Crystal & Symmetry & Method & Result \\
\hline
Sr₂Ag₂MgO₂Se₂ & I4/mmm & DFT-r2SCAN & lowest optical-branch frequency at the BZ center (negative for an imaginary mode) 45.27 1/cm; average ε∞ 5.863; long-wavelength index of refraction (isotropic average) 2.421 \\
GaBNP & P3m1 & PET-OMAD-S (machine-learned potential) & lowest optical-branch frequency at the BZ center (negative for an imaginary mode) 41.83 1/cm \\